Formula & Case & Theory & Remark & Result \\
\hline
Si in place of one Ir atom 2.2 Å below the Ir(111) surface & - & rev-vdW-DF2 & this method missed its lab check on pure metals & E_f(Si_Ir) with respect to solid Si and Ir -0.62 eV; segregation energy E_seg with respect to the same type of site at a depth of 4.4 Å (negative if this site is favoured) -0.44 eV \\
(111) face of copper with one nickel atom incorporated substitutionally in its first atomic layer & - & rev-vdW-DF2 & this method missed its lab check on pure metals & E_sub (Ni replacing Cu, vs. solid Cu and FM solid Ni) 0.19 eV; segregation energy E_seg with respect to the same type of site at a depth of 4.1 Å (negative if this site is favoured) 0.26 eV \\
Ta in place of one Si atom in the top plane of the Si-terminated hexagonal MoSi2(10-11) surface & - & r2SCAN+rVV10 on rescaled rev-vdW-DF2 geometries & the same calculation in rev-vdW-DF2 missed its lab check on pure metals & E_f(Ta_Si) with respect to solid Ta and Si 1.08 eV; segregation energy E_seg with respect to the same type of site at a depth of 4.5 Å (negative if this site is favoured) -0.69 eV \\
Zn substituting for one Al atom in the outermost atomic layer of Al-terminated RuAl(100) & - & RPBE on rescaled rev-vdW-DF2 geometries & the same calculation in rev-vdW-DF2 missed its lab check on pure metals & E_f(Zn_Al) with respect to solid Zn and Al 0.64 eV; segregation energy E_seg with respect to the same type of site at a depth of 5.8 Å (negative if this site is favoured) -1.07 eV \\
O_Nb in NbSi2(10-12) (Si-terminated, site depth 0.7 Å) & O relaxes off the site & r2SCAN+rVV10 on rescaled rev-vdW-DF2 geometries & the same calculation in rev-vdW-DF2 missed its lab check on pure metals; a host atom moved far off its site; metastable, as the impurity lies lower away from the site & energy to replace one niobium atom with oxygen, using gaseous H2O minus H2 as the source and solid niobium as the sink 1.87 eV; segregation energy E_seg with respect to the same type of site at a depth of 4.1 Å (negative if this site is favoured) -2.49 eV \\
Cu in place of one Ni atom 1.7 Å below the Ni/Si-terminated NiSi(111) surface & axes b < a < c & rev-vdW-DF2 & this method missed its lab check on pure metals & substitution energy of Cu for Ni relative to solid Cu and ferromagnetic bulk Ni 1.11 eV; segregation energy E_seg with respect to the same type of site at a depth of 4.0 Å (negative if this site is favoured) -0.14 eV \\
O in place of one Si atom in the top plane of the Si-terminated TaSi2(10-12) surface & O relaxes off the site & BEEF-vdW on rescaled rev-vdW-DF2 geometries & the same calculation in rev-vdW-DF2 missed its lab check on pure metals & energy to replace one silicon atom with oxygen, using gaseous H2O minus H2 as the source and solid silicon as the sink -0.38 eV; segregation energy E_seg with respect to the same type of site at a depth of 4.2 Å (negative if this site is favoured) -3.27 eV \\
C_Si in ZrSi2(021) (Si termination, depth 0.4 Å) & axes c < a < b, C relaxes off the site & rev-vdW-DF2 & this method missed its lab check on pure metals; metastable, as the impurity lies lower away from the site & substitution energy of C for Si (C referenced to gas-phase CH4 minus 2 H2, Si to solid Si) 3.27 eV; segregation energy E_seg with respect to the same type of site at a depth of 5.3 Å (negative if this site is favoured) -0.99 eV \\
P substituting for one Ti atom at a depth of 1.1 Å in Si/Ti-terminated Ti5Si3(0001) & P relaxes off the site & BEEF-vdW on rescaled rev-vdW-DF2 geometries & the same calculation in rev-vdW-DF2 missed its lab check on pure metals; not fully relaxed & ΔE for host + PH3(g) → host with P in place of one Ti + 3/2 H2(g) + Ti(s) 1.59 eV; segregation energy E_seg with respect to the same type of site at a depth of 3.8 Å (negative if this site is favoured) -0.24 eV \\
Mo in place of one Si atom 2.7 Å below the Si-terminated IrSi(011) surface & axes b < a < c & BEEF-vdW on rescaled rev-vdW-DF2 geometries & the same calculation in rev-vdW-DF2 missed its lab check on pure metals; a whole plane shifted sideways, so it may depend on the slab's size & E_f(Mo_Si) with respect to solid Mo and Si 2.07 eV \\
P in place of one Si atom 1.5 Å below the Si-terminated CoSi2(111) surface & - & RPBE on rescaled rev-vdW-DF2 geometries & the same calculation in rev-vdW-DF2 missed its lab check on pure metals; the thin clean slab is slightly more stable with its upper planes slid & ΔE for host + PH3(g) → host with P in place of one Si + 3/2 H2(g) + Si(s) 0.23 eV; segregation energy E_seg with respect to the same type of site at a depth of 6.1 Å (negative if this site is favoured) -0.03 eV \\
H in place of one W atom 4.4 Å below the W(110) surface & H sits at the side of the vacancy, whose formation is included & BEEF-vdW on rescaled rev-vdW-DF2 geometries & the same calculation in rev-vdW-DF2 missed its lab check on pure metals & substitution energy (H taken from gaseous ½ H2, W returned to solid W) 3.29 eV \\
one carbon atom incorporated on the titanium sublattice of C54-type TiSi2 at 1.0 Å below the silicon-terminated (111) face & axes a < b < c, C relaxes off the site & rev-vdW-DF2 & this method missed its lab check on pure metals; the clean surface is partly reconstructed & substitution energy of C for Ti (C referenced to gas-phase CH4 minus 2 H2, Ti to solid Ti) 4.21 eV \\
Ti(0001) with one Ti atom 2.2 Å below the surface replaced by Mo & - & BEEF-vdW on rescaled rev-vdW-DF2 geometries & the same calculation in rev-vdW-DF2 missed its lab check on pure metals; magnetic, but relaxed without spin & E_f(Mo_Ti) with respect to solid Mo and Ti 0.40 eV \\
Cu_Mo in Mo3Si(110) (Si-terminated, site depth 4.1 Å) & - & BEEF-vdW on rescaled rev-vdW-DF2 geometries & the same calculation in rev-vdW-DF2 missed its lab check on pure metals & E_f(Cu_Mo) with respect to solid Cu and Mo 1.75 eV \\
substitutional antimony impurity on a host site 3.9 Å below the stepped (10-15) face of ruthenium & - & rev-vdW-DF2 & this method missed its lab check on pure metals & ΔE for host + SbH3(g) → host with Sb in place of one Ru + 3/2 H2(g) + Ru(s) -0.56 eV \\
Ru in place of one Si atom 0.6 Å below the Co/Si-terminated CoSi(100) surface & - & RPBE on rescaled rev-vdW-DF2 geometries & the same calculation in rev-vdW-DF2 missed its lab check on pure metals; the clean slab may be magnetic & E_f(Ru_Si) with respect to solid Ru and Si 1.95 eV \\
single Sb-for-Cu substitution 3.5 Å under the terminating Al plane of θ-CuAl2(001) & - & RPBE on rescaled rev-vdW-DF2 geometries & the same calculation in rev-vdW-DF2 missed its lab check on pure metals & ΔE for host + SbH3(g) → host with Sb in place of one Cu + 3/2 H2(g) + Cu(s) 1.18 eV \\
Nb(110) with one Nb atom 4.6 Å below the surface replaced by Ga & - & BEEF-vdW on rescaled rev-vdW-DF2 geometries & the same calculation in rev-vdW-DF2 missed its lab check on pure metals & ΔE for host + GaH3(g) → host with Ga in place of one Nb + 3/2 H2(g) + Nb(s) -2.02 eV \\
Ga_Ti in Al3Ti(110) (Al-terminated, site depth 4.0 Å) & - & r2SCAN+rVV10 on rescaled rev-vdW-DF2 geometries & the same calculation in rev-vdW-DF2 missed its lab check on pure metals & ΔE for host + GaH3(g) → host with Ga in place of one Ti + 3/2 H2(g) + Ti(s) 0.51 eV \\
F in place of one Si atom 2.1 Å below the Ru/Si-terminated CsCl-type RuSi(110) surface & - & BEEF-vdW on rescaled rev-vdW-DF2 geometries & the same calculation in rev-vdW-DF2 missed its lab check on pure metals & substitution energy of F for Si (F referenced to gas-phase HF minus ½ H2, Si to solid Si) 4.21 eV; segregation energy E_seg with respect to the same type of site at a depth of 4.2 Å (negative if this site is favoured) 0.53 eV \\
single O-for-Al substitution 4.4 Å under the mixed Al–Ir termination of IrAl(110) & O relaxes off the site & rev-vdW-DF2 & this method missed its lab check on pure metals; a whole plane shifted sideways, so it may depend on the slab's size & energy to replace one aluminum atom with oxygen, using gaseous H2O minus H2 as the source and solid aluminum as the sink 5.65 eV \\
Ti in place of one N atom 4.8 Å below the N-terminated ε-TaN(10-11) surface & Ti relaxes off the site & r2SCAN+rVV10 on rescaled rev-vdW-DF2 geometries & the same calculation in rev-vdW-DF2 missed its lab check on pure metals; metastable, as a structure with a displaced host atom lies over 1 eV lower & substitution energy (Ti taken from solid Ti, N returned to gaseous NH3 minus 3/2 H2) 8.91 eV \\
P_Al in Al3Ta(110) (Al termination, depth 5.3 Å) & - & RPBE on rescaled rev-vdW-DF2 geometries & the same calculation in rev-vdW-DF2 missed its lab check on pure metals & ΔE for host + PH3(g) → host with P in place of one Al + 3/2 H2(g) + Al(s) 0.94 eV \\
Rh(110) with one Rh atom 5.2 Å below the surface replaced by P & - & r2SCAN+rVV10 on rescaled rev-vdW-DF2 geometries & the same calculation in rev-vdW-DF2 missed its lab check on pure metals & ΔE for host + PH3(g) → host with P in place of one Rh + 3/2 H2(g) + Rh(s) -0.49 eV \\
Hf in place of one Si atom 0.6 Å below the Ni-terminated δ-Ni2Si(100) surface & axes b < a < c & r2SCAN+rVV10 on rescaled rev-vdW-DF2 geometries & the same calculation in rev-vdW-DF2 missed its lab check on pure metals; the clean slab may be magnetic & E_f(Hf_Si) with respect to solid Hf and Si 1.14 eV \\
As in place of one N atom 2.1 Å below the TiN(100) surface & - & RPBE on rescaled rev-vdW-DF2 geometries & the same calculation in rev-vdW-DF2 missed its lab check on pure metals & substitution energy (As taken from gaseous AsH3 minus 3/2 H2, N returned to gaseous NH3 minus 3/2 H2) 4.39 eV \\
Ti_Si in NiSi2(111) (Si termination, depth 3.0 Å) & - & RPBE on rescaled rev-vdW-DF2 geometries & the same calculation in rev-vdW-DF2 missed its lab check on pure metals & E_f(Ti_Si) with respect to solid Ti and Si -0.72 eV; segregation energy E_seg with respect to the same type of site at a depth of 4.6 Å (negative if this site is favoured) -0.21 eV \\
O in place of one Ni atom 3.4 Å below the ferromagnetic Ni(100) surface & O relaxes off the site & RPBE on rescaled rev-vdW-DF2 geometries & the same calculation in rev-vdW-DF2 missed its lab check on pure metals & formation energy of substitutional O from gaseous H2O, yielding H2 gas and ferromagnetic bulk Ni 3.31 eV; segregation energy E_seg with respect to the same type of site at a depth of 5.2 Å (negative if this site is favoured) 0.01 eV \\
Ag substituted at the Ta position in non-crystalline Ta36Si14N50 & mean over sites & PBEsol on r2SCAN geometries & not checked against measurements; a learned potential made the glass; only 1 site gave a value & E_f of the substitutional defect relative to bulk Ag and bulk Ta 2.81 eV \\
O_Pt in PtSi(011) (Si-terminated, site depth 4.0 Å) & axes b < a < c, O relaxes off the site & RPBE on rescaled rev-vdW-DF2 geometries & the same calculation in rev-vdW-DF2 missed its lab check on pure metals & energy to replace one platinum atom with oxygen, using gaseous H2O minus H2 as the source and solid platinum as the sink 1.63 eV \\
As in place of one Rh atom 3.3 Å below the Si-terminated MnP-type RhSi(011) surface & axes b < a < c & BEEF-vdW on rescaled rev-vdW-DF2 geometries & the same calculation in rev-vdW-DF2 missed its lab check on pure metals; a whole plane shifted sideways, so it may depend on the slab's size & ΔE for host + AsH3(g) → host with As in place of one Rh + 3/2 H2(g) + Rh(s) 2.43 eV \\